Task: estimate the r2SCAN result for AuRhAg₂ (Cmmm, no. 65).
Answer: longitudinal wave speed cL in a polycrystal 3.813 km s⁻¹, polycrystalline transverse sound velocity 1.660 km s⁻¹ and θD^el 219.4 K

Q: What does PBEsol give for NiPdCoFe (P4mm, no. 99)?
A: The longitudinal wave speed cL in a polycrystal is 5.944 km s⁻¹, the polycrystalline transverse sound velocity is 3.178 km s⁻¹ and the θD^el is 464.2 K.

Q: What does PBEsol give for SrPb2Te2Se (Immm)?
A: The longitudinal wave speed cL in a polycrystal is 3.258 km s⁻¹, the polycrystalline transverse sound velocity is 1.810 km s⁻¹ and the θD^el is 187.8 K.

Task: estimate the PBEsol result for Cr3Si-type PtTa₃.
Answer: longitudinal wave speed cL in a polycrystal 4.578 km s⁻¹, polycrystalline transverse sound velocity 2.366 km s⁻¹ and θD^el 307.1 K

Task: estimate the SevenNet-l3i5 (machine-learned potential) result for BeLi₂Si (Imm2, no. 44).
Answer: longitudinal wave speed cL in a polycrystal 7.253 km s⁻¹, polycrystalline transverse sound velocity 3.661 km s⁻¹ and θD^el 535.6 K

Task: estimate the PET-MAD-S 1.6 (machine-learned potential) result for LiNbOsSn (F-43m).
Answer: longitudinal wave speed cL in a polycrystal 4.753 km s⁻¹, polycrystalline transverse sound velocity 2.323 km s⁻¹ and θD^el 308.5 K

Task: estimate the SOGGA result for ZnCo₃ (P4/mmm, no. 123).
Answer: longitudinal wave speed cL in a polycrystal 5.856 km s⁻¹, polycrystalline transverse sound velocity 3.090 km s⁻¹ and θD^el 464.6 K

Task: estimate the PBEsol result for CoIr₂Sc₃ (Cmmm, no. 65).
Answer: longitudinal wave speed cL in a polycrystal 5.092 km s⁻¹, polycrystalline transverse sound velocity 2.735 km s⁻¹ and θD^el 362.9 K

Task: estimate the PET-OMat-S+D3(BJ) (machine-learned potential) result for half-Heusler IrHfAs.
Answer: longitudinal wave speed cL in a polycrystal 4.111 km s⁻¹, polycrystalline transverse sound velocity 1.984 km s⁻¹ and θD^el 250.1 K

Task: estimate the WC result for BaSrSH2 (C2/m).
Answer: longitudinal wave speed cL in a polycrystal 4.463 km s⁻¹, polycrystalline transverse sound velocity 2.567 km s⁻¹ and θD^el 300.4 K

Task: estimate the r2SCAN result for Sn6Si3Ge (Imm2).
Answer: longitudinal wave speed cL in a polycrystal 4.502 km s⁻¹, polycrystalline transverse sound velocity 2.618 km s⁻¹ and θD^el 281.6 K

Task: estimate the PBEsol result for CdZnSi₂As₄ (I4̄, no. 82).
Answer: longitudinal wave speed cL in a polycrystal 4.963 km s⁻¹, polycrystalline transverse sound velocity 2.764 km s⁻¹ and θD^el 324.3 K

Task: estimate the SevenNet-0 (machine-learned potential) result for CuAuYMg (F4̄3m, no. 216).
Answer: longitudinal wave speed cL in a polycrystal 3.343 km s⁻¹, polycrystalline transverse sound velocity 1.066 km s⁻¹ and θD^el 133.5 K

Task: estimate the PBEsol result for Ba4La4Sb3As (Amm2) (remark: doubtful: it relaxed to a cell whose proportions differ from the given one's by over 8%).
Answer: longitudinal wave speed cL in a polycrystal 3.039 km s⁻¹, polycrystalline transverse sound velocity 1.601 km s⁻¹ and θD^el 162.3 K

Task: estimate the HISS result for Zn₂Ca₂SrBaN₄ (Amm2, no. 38).
Answer: longitudinal wave speed cL in a polycrystal 5.231 km s⁻¹, polycrystalline transverse sound velocity 2.788 km s⁻¹ and θD^el 350.1 K

Q: What does PBEsol give for H4NCl (P-43m)?
A: The longitudinal wave speed cL in a polycrystal is 5.438 km s⁻¹, the polycrystalline transverse sound velocity is 3.036 km s⁻¹ and the θD^el is 484.2 K.
As measured, H4NCl (CsCl type, Pm-3m) has a Debye temperature of 268 K (298 K, diffraction, X-ray Debye-Waller factors).

Task: estimate the PBEsol result for Zr₂Hf₄S₃ (P1̄, no. 2).
Answer: longitudinal wave speed cL in a polycrystal 4.755 km s⁻¹, polycrystalline transverse sound velocity 2.452 km s⁻¹ and θD^el 306.0 K

Q: What does PBEsol give for cubic diamond (C)?
A: The longitudinal wave speed cL in a polycrystal is 18.03 km s⁻¹, the polycrystalline transverse sound velocity is 12.19 km s⁻¹ and the θD^el is 2231 K.
Experimentally, it has a longitudinal speed of sound of 18350 m/s (diamond, 293 K), a transverse speed of sound of 12.8 km/s (diamond) and a Debye temperature of 1860 K (diamond, approximate).

Task: estimate the SevenNet-l3i5 (machine-learned potential) result for W3Cr (Fm-3m).
Answer: longitudinal wave speed cL in a polycrystal 4.875 km s⁻¹, polycrystalline transverse sound velocity 1.938 km s⁻¹ and θD^el 265.1 K

Task: estimate the PBEsol result for Pd2NiAu (R-3m).
Answer: longitudinal wave speed cL in a polycrystal 4.494 km s⁻¹, polycrystalline transverse sound velocity 2.089 km s⁻¹ and θD^el 288.4 K

Task: estimate the PBEsol result for AlHgCdAgTe₄ (I4̄, no. 82).
Answer: longitudinal wave speed cL in a polycrystal 3.272 km s⁻¹, polycrystalline transverse sound velocity 1.589 km s⁻¹ and θD^el 167.2 K

Task: estimate the LDA result for Cd₂Mg₂SeTe₃ (Amm2, no. 38).
Answer: longitudinal wave speed cL in a polycrystal 3.628 km s⁻¹, polycrystalline transverse sound velocity 1.622 km s⁻¹ and θD^el 173.7 K

Q: What does PET-MAD-S 1.6 (machine-learned potential) give for half-Heusler RhTiSb (F4̄3m, no. 216)?
A: The longitudinal wave speed cL in a polycrystal is 5.362 km s⁻¹, the polycrystalline transverse sound velocity is 2.844 km s⁻¹ and the θD^el is 355.1 K.

Task: estimate the PBEsol result for Ni₅Ge (Cmmm, no. 65).
Answer: longitudinal wave speed cL in a polycrystal 5.933 km s⁻¹, polycrystalline transverse sound velocity 2.963 km s⁻¹ and θD^el 448.5 K